Calculated properties

crystal; space group; case; functional; remark; kL (T = 200 K) [W/m-K]; kL (T = 400 K) [W/m-K]; kL (T = 600 K) [W/m-K]
monoclinic HfO2; P21/c, No. 14; N substitutional on O, threefold O site, charge +4, 1 unpaired electron, N relaxed off the site, like an interstitial beside a vacancy, no free-carrier scattering, 1e20 defects/cm³, averaged over directions; HSE06 (partly with r2SCAN force constants) + T-matrix and Boltzmann transport; "the same calculation in r2SCAN missed its lab check on dopants that give free carriers; the defect's scattering is probably a little low; leaves out scattering by the defect's spin or reorientation; the host's anharmonic force constants fit less well than usual"; 13.3; 7.53; 5.46